Computed values

rocksalt InN, on the lattice of HfN | PBE | calculated minimum direct band gap: 1.547 eV; vs experiment: unstrained InN (P63mc): band gap = 0.7 eV (approximate)